First-principles data

crystal & space group & system & observed & functional & result \\
\hline
IrCoAl4 & Cmmm & +1.5% uniaxial strain along [100] & - & DFT-PBEsol & V/N 15.9 Å^3/atom \\
trigonal ordered Sn$_{0.25}$Si$_{0.75}$ & P3m1 & - & - & DFT-PBEsol & V/N 23.4 Å^3/atom \\
monoclinic InAl$_{5}$ & C2/m & - & - & PBE+D3(BJ)+SOC & DOS within ~0.2 eV of E$_{F}$ 0.413 states/eV per atom \\
Sn₄Cd₄CuAu & C2, #5 & - & - & DFT-PBE & DOS within ~0.2 eV of E$_{F}$ 0.452 states/eV per atom \\
ZnSc2PbO6 & P-6m2 & - & - & SevenNet-l3i5 (machine-learned potential) & softest optical mode frequency at q = 0 (negative if unstable) -90.79 cm^-1 \\
tetragonal Mg$_{3}$S$_{2}$Se & I-4m2 & - & - & DFT (LDA) & calculated min. direct gap 2.762 eV \\
MgYGaSnN4 & Pm & on the lattice of MgInGaSnN4 & - & DFT-PBEsol & mean NN distance 2.020 Å; average distance from the Y site to its 4 nearest neighbors 2.201 Å \\
3C-SiC & F-43m & +2.25% biaxial strain in (110), no Poisson relaxation & unstrained SiC (β, sphalerite, F-43m): band gap = 2.3 eV (298 K) & DFT-PBEsol & calculated band gap 1.13 eV \\
Mg3Mn6Ge5 & P63/m & - & - & DFT-PBE & E$_{form}$ 0.02 eV atom⁻¹ \\
monoclinic Ca$_{5}$NiCu$_{4}$ & P2$_{1}$/m & - & - & DFT-PBE & calculated gap between occupied and unoccupied bands at the sampled k-points (may overestimate the band gap, reported as 0 below 0.1 eV) 0.00 eV \\
orthorhombic PbV$_{3}$Ge$_{4}$ & Amm2 & - & - & DFT-PBE & calculated band gap 0.00 eV \\
orthorhombic MgSiN$_{2}$ & - & ε_[100] = +2%, uniaxial & - & DFT-PBEsol & m$_{e}$* 0.35 m_e \\
Hg2ZnTe3 & Imm2 & +1.5% biaxial strain in the (010) plane, other dimensions held & - & DFT (LDA) & softest optical mode frequency at q = 0 (negative if unstable) 26.52 cm^-1 \\
MgCdSn2O6 & Pmn21 & +0.75% biaxial strain in the (001) plane & - & DFT-PBEsol & V/N 11.7 Å^3/atom \\
monoclinic MgMnGe$_{2}$O$_{6}$ & C2/c & - & - & PBE+U & V/N 11.8 Å^3/atom \\
Pb₄SeSTe₂ & #123 & - & - & GFN1-xTB (tight binding) & c$_{44}$ 14.86 GPa; isotropic Poisson ratio (VRH) 0.297 \\